DFT results

ordered Sn0.25Ge0.625Si0.125 (#156) | DFT-PBEsol | formation energy 0.1 eV per atom
C2Si3 (#160) | PET-OMat-S (machine-learned potential) | formation energy 0.0 eV per atom
ordered Hf0.5Ti0.5Se2 (#65) | DFT (LDA) | formation energy -1.1 eV per atom
Sr2RuSnO6 (P4/mmm) | SCAN (remark: not the ground state; doubtful: it includes the strain energy of another functional's geometry) | formation energy -2.2 eV per atom
Ni3Co3FeMn (#166) | WC | formation energy 0.0 eV per atom
In7Cu3Ni4 (#156) | MACE-MPA-0 (machine-learned potential) | formation energy 0.2 eV per atom
Sn2CdMgSb4 (#82) | DFT-PBEsol | formation energy 0.0 eV per atom
TaSe2 (C2/m) | PBE+D3(BJ) | formation energy -0.8 eV per atom
B2 NbRu (Pm-3m) | DFT-PBE | formation energy -0.2 eV per atom
TiCu2Ag (#216) | DFT-PBE | formation energy 0.1 eV per atom
InGa3Sb4 (Pm) | DFT-PBEsol (remark: doubtful: it includes the strain energy of another functional's geometry) | formation energy -0.1 eV per atom
Au2As2S3TeSe2 (Cm) | DFT-PBE | formation energy 0.0 eV per atom